DFT results

According to ωB97M-V/SMD//B3LYP-D4 with no outer waters, [Te(PO₄)(OH)₅]²⁻ dissolved in water (octahedral, singlet, ligand bound by 1 phosphoryl O; ligand, in any protonation state: phosphate) has an IAO partial charge of Te of 2.81 e, an IAO charge on the PO₄ ligand of -2.26 e, a ⟨q_IAO⟩ of the OH ligands of -0.51 e and a net atomic charge of the most positive H from IAO population analysis of 0.414 e.